Calculated properties

With r²SCAN+rVV10, we obtain for HNMe2 adsorbed on AlN(10-10), with one F on each top Al and one H on each top N (coverage 1.08 per nm², intact) a d_min(H···N) for N-H···N hydrogen bonds donated by the surface of 1.74 Å, a largest-magnitude change in C-N bond length on adsorption (signed) of 0.012 Å and a largest-magnitude change in C-H bond length on adsorption (signed) of -0.011 Å. Calculations on a Ga-site vacancy close to the interface of SiO2 on the polar GaN faces (6.0 Å into the GaN from interface 1, the Ga face, (0001), of GaN against SiO2, at a site bonded to 4 N, Fermi level at the VBM of GaN, against α-Ga) with HISS (remark: one site in one model; the defect moves or rebonds away from this site; a hybrid's energy for a metal is a doubtful reference; not checked against measurements) yield a ΔH_f (q = +2) of 5.75 eV and a ΔH_f (q = +1) of 7.17 eV. Calculations on the gas-phase dissociation CoCp(thf) → CoCp + THF (thf: tetrahydrofuran) with r²SCAN-D4//ωB97X-D3(BJ) (remark: not checked against measurements) yield a bond cleavage energy at 0 K of 1.22 eV. Calculations on [Sn(OH)6]²⁻(aq) + C2H5NO2(aq) ⇌ [Sn(C2H4NO2)(OH)5]²⁻(aq) + H2O (ligand, in any protonation state: glycinate) with DLPNO-CCSD(T)/CBS//B3LYP-D4 plus ωB97M-V/SMD solvation with no outer waters (remark: not checked against measurements, and ωB97M-V/SMD's mean absolute error on binding constants is 9.3 log units) yield a decimal logarithm of the equilibrium constant K at 25 °C of 3.8. With DFT (PBEsol), we obtain for rutile-structured TiO2 with Ti-site co-substitution of 1 La and 1 V per 16-f.u. supercell (lowest arrangement found, stress-free, space group P1, the ideal rutile cell's axes a ≤ b, single domain at 0 K and fixed strain) (remark: the same calculation in r2SCAN+rVV10 missed its lab check; the rutile cell is partly reconstructed; the rutile cell can't hold a distortion that may lower it; the cell is polar, so this may be a frozen ferroelectric's response; undoped rutile TiO2 comes out much too soft) a mean zero-frequency dielectric permittivity ε(0) of 158, a static relative permittivity along the a axis of 136, a static dielectric tensor component ε_bb of 127 and a c-axis static κ of 210. Calculations on outward diffusion of C at the Si-terminated C49-TiSi2(021) surface (axes a < c < b, 1.2 C atoms/nm², from its most stable site 2.37 to 4.73 Å deep to that up to 2.37 Å deep) with RPBE on rescaled rev-vdW-DF2 geometries (remark: not checked against measurements; the real surface would probably be partly covered by its own adatoms; a lower route may have been missed; not the effective barrier, as the route passes a lower minimum that would trap the atom) yield an energy of the saddle point relative to the starting site, without zero-point energy of 1.74 eV. Calculations on a defect pair of a Cd vacancy and a substitutional Cl impurity at the Te site in zinc-blende CdTe (charge -1) with r2SCAN meta-GGA yield a mean Bader charge per atom for 3 Cd atoms lying 3.5 Å from the defect center of 0.70 e, a mean Bader charge per atom for 3 Te atoms lying 3.5 Å from the defect center of -0.52 e, a mean Bader charge per atom for 6 Cd atoms lying 4.8 Å from the defect center of 0.58 e, a mean Bader charge per atom for 3 Te atoms lying 5.6 Å from the defect center of -0.59 e and a mean Bader charge per atom for 3 Cd atoms lying 5.9 Å from the defect center of 0.58 e. Calculations on a gain peak (mostly the Si-H stretch of SiH bonded to Ge and two Si) in the infrared difference spectrum (after less before, reacting groups only, field normal to the surface, 20 cm-1 line width) of the step SiH4(g) → SiH3* + H* (at two bonded surface atoms (bare Ge and bare Ge)) on Si(110) slab with H atoms on the remaining surface sites (1.3 nm² cell) with r²SCAN+rVV10 (remark: not checked against measurements; the product may have lower forms) yield an IR intensity gain per cell, expressed as a single line of equal peak height of 5.9 km/mol. Calculations on a Sn atom (in C6H18N3Sn; bonded to 3 N, and to 2 O of the surface) of the adsorbed product of the step O-H* + Sn(NMe2)4 → O-Sn(NMe2)3* + HNMe2 on hydroxylated (-111) face of monoclinic-phase HfO2 bearing 2.3 terminal and 2.3 bridging OH groups per square nanometer (coverage 0.76 per nm²) with PBEsol ΔSCF on r²SCAN+rVV10 geometries (remark: not checked against measurements; the product may have lower forms) yield a chemical shift of the Sn 3d5/2 binding energy relative to Sn bonded to 4 N in gaseous Sn(NMe2)4 of -0.17 eV. With DD-RSH-CAM, we obtain for Re on Ga's site in GaAl7N8 (Cm) (an ordered alloy) (remark: a charge may not be stable) a q_min (lowest stable charge state) of -2 e. With r2SCAN meta-GGA, we obtain for an O atom (bonded to 1 In and 2 Ga; 3.97 Å from the defect) at an O vacancy (charge 0; the missing O was bonded to 1 In and 2 Ga; nearest metals In at 1.4 Å, Ga at 1.8 Å, Ga at 2.3 Å, In at 3.5 Å and In at 3.5 Å) in amorphous In-Ga-Zn-O (In:Ga:Zn = 3:1:1) (remark: such values missed their lab check; a learned potential made the glass; it may ionize in a larger cell) a ¹⁷O quadrupole coupling constant (C_Q) of 4.10 MHz and an EFG asymmetry parameter η of 0.71. Calculations on a shorted capacitor of polar (Pca21) Hf0.5Zr0.5O2 (111) between Pt(111) electrodes (6 cation planes thick, ordered alloy, fcc Pt strained to fit the film, abrupt single-domain model, polarization counted from cubic fluorite, with La in place of all the outermost cations and 1/2 O removed for each outermost cation at its top interface, polarized toward the top interface, at the interface that the polarization points away from) with r²SCAN+rVV10 (remark: not checked against measurements; an electrode reconstructed) yield a number of contacts per unit area between film O and electrode Pt atoms of 6.6 per nm², a shortest O(film)–Pt(electrode) distance of 2.01 Å, a mean interfacial bond length between film O and electrode Pt of 2.09 Å, a number of contacts per unit area between film Hf and electrode Pt atoms of 15.5 per nm², a shortest Hf(film)–Pt(electrode) distance of 3.04 Å and a mean interfacial bond length between film Hf and electrode Pt of 3.49 Å. Calculations on an O atom (bonded to 2 In and 1 Zn; 3.69 Å from the defect) at an O vacancy holding one H (charge +1; as H on metal; the missing O was bonded to 2 In and 2 Zn; nearest metals Zn at 2.2 Å, Zn at 2.3 Å, In at 2.3 Å, In at 2.6 Å and In at 3.0 Å) in amorphous indium-zinc oxide (2:1 In:Zn) with r2SCAN meta-GGA (remark: such values missed their lab check; a learned potential made the glass) yield a ¹⁷O quadrupole coupling constant (C_Q) of 4.66 MHz and an EFG asymmetry parameter η of 0.35. Calculations on the aqueous cleavage of the Si-Si bond of SiH2(OH)-SiH3 (a cluster model of silicon) by HF with H3O⁺ (3 further explicit waters, etchant at 1 mol/L, its parts already together, associative path) with ωB97M-V/SMD//B3LYP-D4 (remark: this method missed its lab check) yield an in vacuo electronic energy contribution to the free energy of activation at 25 °C of 134.0 kJ/mol, an implicit solvation contribution to the free energy barrier at 25 °C of -86.8 kJ/mol, a ZPE part of the Gibbs barrier (25 °C) of 8.6 kJ/mol, a thermal enthalpy contribution to the Gibbs free energy of activation at 25 °C of 0.1 kJ/mol and a contribution of the entropy of activation to ΔG‡ at 25 °C (−TΔS‡) of 49.6 kJ/mol. Calculations on the removal of one surface atom as SiBr4(g) on 4H-SiC(0001)–H (one H per topmost Si) after Br substitution at 9.2 sites per nm² (0.98 nm² cell) with r²SCAN+rVV10 (remark: not checked against measurements; a rebuilt layer, which a real surface needn't reach; an upper bound; on the hexagonally stacked one of this polytype's two terraces) yield a removal energy of the most easily removed site found, with surface species providing any ligands of 4.60 eV. Calculations on the etch step *Zr + *NH2 + HCl(g) → *Zr-Cl + NH3(g) (HCl turning NH2 into NH3; once the site has reacted with 2 HCl) on ZrN(100) at zero adsorbate coverage (1.36 nm² cell) with rev-vdW-DF2//r²SCAN+rVV10 (remark: not checked against measurements; a barrierless path may exist; a higher saddle may lie on the way; the saddle covers only a later part of the step; the saddle covers only part of the step) yield a reverse barrier height referenced to the adsorbed products of 1.85 eV. Calculations on the gas-phase abstraction reaction of Br atoms with Al(C2H5)3 to give Al(CH3CH)(C2H5)2 and HBr with ωB97X-D3(BJ) yield a r(C–H) of the reacting bond in the first reactant of 1.11 Å, a MBO(C–H) for the reacting bond in the first reactant of 0.90, a Hirshfeld atomic charge on aluminum in reactant 1 of 0.57 e and a q(C) at the reaction center of reactant 1 (Hirshfeld) of -0.26 e. Calculations on S on the Mo site at the tetragonal MoSi2(110)/O-terminated α-quartz SiO2(0001) coincidence interface (one solute atom per 1.59 nm², matched at 9:7 surface cells, rotated by 19°, SiO2 strained by 4.4% and 4%) with DFT (PBEsol) (remark: the same calculation in r2SCAN missed its lab check; an idealized interface, with no sites tried inside the SiO2; the partner has distorted; the conductor would break within itself first; the fracture surfaces are metastable; the bare oxygen-rich face may have a lower form) yield a Rice-Wang embrittlement energy per solute atom, signed negative for embrittlers and positive for cohesion enhancers, solute ending up on the MoSi2 fracture surface of -0.84 eV. Calculations on an ordered monolayer of the thiol C4H10S (R-SH → RS* + ½ H2, R = butyl) on (10-10) face of bare ruthenium with rev-vdW-DF2 (remark: not checked against measurements; a small difference, which magnifies errors) yield an incremental reaction energy per added molecule (3.49 → 4.36 nm⁻², negative if exothermic) of -2.8 eV. With DD-r²SCAN, we obtain for Be on Al's site in alpha-Al2O3 (R-3c) (net spin 3 μB at charge +2 and 2 μB at charge +1) (remark: the spin is unsure) a mass-weighted lattice relaxation ΔQ between the +2 and +1 charge states of 1.65 amu^½ Å and a largest atomic displacement between the +2 and +1 charge states of 0.17 Å. With r2SCAN meta-GGA, we obtain for a Ga atom (bonded to 4 O; 3.11 Å from the defect) at interstitial H (charge +1; as a hydroxyl; nearest metals Ga at 2.4 Å, Zn at 2.6 Å, Ga at 2.7 Å, Zn at 2.9 Å and Ga at 3.1 Å) in amorphous gallium-zinc oxide (1:1 Ga:Zn) (remark: not checked against measurements; a learned potential made the glass; without the cell's charged background, about 0.2 eV higher per unit of positive charge; with the core hole its sign may differ) an initial-state ΔBE(Ga 1s) vs. the Ga mean in the defect-free film of -0.25 eV and a Ga 1s BE shift (initial state only, same atom, defective minus pristine) of 0.10 eV. Calculations on the gas-phase oxidative-addition pathway from Co(CO)2(NO) + HBr to CoHBr(CO)2(NO) with ωB97X-D3(BJ) (remark: spin-contaminated) yield a singlet TS entropy relative to isolated reactants (T = 298 K, p = 1 bar) of -144.7 J/(mol K) and a ΔZPVE from the separated reactants to the singlet TS of 2.7 kJ/mol. With optB86b-vdW on r²SCAN geometries, we obtain for a substitutional Re impurity at the Si site in CoSi2 (Fm-3m) (rich limits set by the pure elements or spontaneous vacancies, ignoring other compounds) (remark: not checked against measurements) a Re impurity formation energy in the Co-rich limit, referenced to bulk Re of 0.16 eV and a Re impurity formation energy in the Si-rich limit, referenced to bulk Re of 0.83 eV. With r2SCAN meta-GGA, we obtain for a substitutional Be impurity at the Zr site in m-ZrO2 (net spin 0 μB at charge 0 and 1 μB at charge -1, in a metastable form at charge -1) (remark: it has rearranged away from the named sites; the same atoms are lower as another defect; one charge is never the lowest (negative U); one vibration describes it poorly; from an extrapolated curve; such barriers missed their lab check, and real ones can be far lower) a ΔE_b for electron capture, q = 0 (classical, from potential energy curves along the configuration coordinate) of 0.05 eV and a non-radiative electron-capture barrier by Marcus theory, starting from charge state 0 of 0.01 eV. With LC-ωPBE-D3(BJ)/SMD//B3LYP-D4, we obtain for the aqueous cleavage of the Si-N bond of Si(NH2)F2-N(SiH3)2 (a cluster model of silicon nitride) by HF with HCl (3 further explicit waters, etchant at 1 mol/L, its parts already together, associative path) (remark: this method missed its lab check; a structure keeps a stray imaginary mode; probably overstates the barrier, as another protonated group would leave first; ωB97M-V's Si-N barriers are far below those from measured etch rates) a ΔG‡ at 25 °C (maximum rise in G from the reactants or any prior minimum) of 36.9 kJ/mol and a log10 of the Eyring rate constant per bond (s⁻¹) at 25 °C and 1 M preassociated etchant of 6.3. With r2SCAN meta-GGA, we obtain for diffusion of the pair of substitutional S and a vacancy on Ni sites in bulk NiAl (remark: this method missed its lab check) an activation energy for migration of 2.88 eV. With rev-vdW-DF2, we obtain for the band of the C-O stretch of CO bonded to Mo (the lower in wavenumber of 2 such; 4 modes per cell) at the reacting site after the step Mo(CO)6 → Mo(CO)5* + CO* on bare Al(111) (1.1 nm² cell) (remark: the product may have lower forms) an average length of the stretching bonds of 1.160 Å. With r²SCAN-D4//ωB97X-D3(BJ), we obtain for the gas-phase dissociative ionization e⁻ + NbF5(PMe3) → NbF5⁺ + PMe3 + 2 e⁻ (remark: not checked against measurements) a minimum energy thermochemically required for the reaction at 0 K of 14.36 eV. With ωB97M-V/SMD//B3LYP-D4, we obtain for the aqueous cleavage of the Si-N bond of SiCl(OH)2-NHSiH3 (a cluster model of nitride with leftover Cl) by HF2⁻ (3 further explicit waters, etchant at 1 mol/L, associative path) (remark: this method missed its lab check) a Gibbs free energy of the reactant complex relative to the separated reactants at 25 °C of 5.4 kJ/mol, a ΔG(INT) vs. separated reactants (adduct, 25 °C) of -8.9 kJ/mol, a ΔG(isolated reactants → transition state 2) for cleavage of the Si–N bond at 25 °C of -3.7 kJ/mol and a ΔG_PC relative to isolated reactants (T = 25 °C) of -54.7 kJ/mol. Calculations on a surface Ta atom (bonded to 5 N, and to C of the adsorbate; 0.4 Å below the adsorbate-free surface's top heavy atom; one of 2 alike) beside intact adsorbed W(CO)6 on distorted cubic TaN(100) without adsorbates (coverage 0.65 per nm²) with RPBE ΔSCF on r²SCAN+rVV10 geometries (remark: its lab check passed, but had no case like this; the thin slab distorts; the surface is metastable, as it has a lower form; a lower magnetic state wasn't used; the slab is probably too thin, so it may be 0.4 eV off; its calibration, in a metal, may not carry over) yield a Ta 4f7/2 core-level binding energy relative to E_F (calibrated against one experimental peak) of 23.41 eV. With r²SCAN with a full core hole, we obtain for an O atom (neighbours Ga at 1.77 Å (which has 3 O), Ga at 1.83 Å (4 O), Zn at 2.08 Å (5 O); 3.12 Å from the defect) at an O vacancy (charge +2; the missing O was bonded to 1 In, 1 Ga and 1 Zn; nearest metals In at 2.1 Å, Ga at 2.4 Å, Zn at 2.7 Å, Ga at 3.6 Å and Ga at 3.7 Å) in amorphous InGaZnO4 (cooled at 3 K/ps) (1 eV broadening, energy scale calibrated to ZnO's measured peak) (remark: such values missed their lab check; a learned potential made the glass; includes a lasting rearrangement of the glass) a X-ray absorption onset E_onset at the O K edge (0.25 Mb criterion) of 531.27 eV, an O K-edge absorption centroid position in the 528–548 eV window of 538.79 eV, an O K-edge XAS peak position (1st of 5 peaks) of 531.7 eV, an E_peak (O K-edge XAS, 2nd of 5 peaks) of 536.1 eV, an energy of the 3rd of 5 absorption maxima at the oxygen K edge of 537.9 eV and an O K-edge XANES peak energy (peak 4 of 5) of 543.4 eV. With PBEsol on rescaled r²SCAN geometries, we obtain for a freestanding 1.45-nm-thick (010)-oriented thin film of PtSi (Pnma) (8 atomic layers, 300 K, current along [001]) (remark: not checked against measurements) a ballistic conductance normalised to width of 6.37 G₀/nm, a ballistic electrical conductance divided by cross-section area of 0.343 ×10¹⁵ S/m², a ballistic conductance per unit area relative to bulk of 0.862 and a σ/σ_bulk in the constant relaxation time approximation with τ = τ_bulk of 0.484.